{"compound": "In2Ga2N3As", "space_group": "Cm", "method": "PBE", "remark": "doubtful: it includes the strain energy of another functional's geometry", "energy of mixing from In4N3As and Ga4N3As in the Cm structure [meV/atom]": 83.73}
{"compound": "InGa3N3As", "space_group": "Cm", "method": "PBEsol", "remark": "doubtful: the cell and its end members may not have kept one structure", "energy of mixing from In4N3As and Ga4N3As in the Cm structure [meV/atom]": 55.84}